When KLi2Cu3As2 (R-3m) is calculated with r2SCAN meta-GGA, the volume is 19.8 Å³/atom.